indium tin iodide (InSn<sub>3</sub>I<sub>8</sub>) (R-3m) was studied in r²SCAN+rVV10, where its electrons per atom (filled shells, In 5s) equals 1.5, its band centre from the Fermi level (filled shells, In 5s) equals -4.37 eV, its electrons per atom (filled shells, In 5p) equals 1.4, its electrons per atom (filled shells, Sn 5s) equals 2.0, its band centre from the Fermi level (filled shells, Sn 5s) equals -6.19 eV and its electrons per atom (filled shells, Sn 5p) equals 1.7.

Within DFT (r2SCAN), intermetallic BaCuZn<sub>2</sub> (R-3m) is found to have a reflectance (450 nm) of 40 %, a reflectance (550 nm) of 67 %, a reflectance (633 nm) of 70 % and a reflectance (650 nm) of 70 %.

Within r²SCAN+rVV10, SrTeS3 (P212121) is found to have a volume of 25.0 Å³ per atom.

Within DFT (r2SCAN), Sc5Sn2Bi (I4/mcm) is found to have a net magnetic moment of 0.28 μB per atom.

Within r²SCAN+rVV10, RbKPb2Sb2 (P3m1) is found to have a volume of 38.5 Å³ per atom.

Within DFT (r2SCAN), strontium gallium aluminum oxide (SrGa<sub>3</sub>Al<sub>9</sub>O<sub>19</sub>) (P6<sub>3</sub>/mmc) is found to have a distance to the next valence band of 0.00 eV.

Within DFT (r2SCAN), Sc2Ag (I4/mmm) is found to have an absorption of a small sphere in water (400 to 700 nm) of 25 μm²/μm³ and an absorption of a small sphere in water (700 to 1350 nm) of 7.5 μm²/μm³.

Within r²SCAN+rVV10, Tl2Mn2VTe6 (C2/m) is found to have a states at Fermi level with spin-orbit coupling of 0.46 per eV per atom.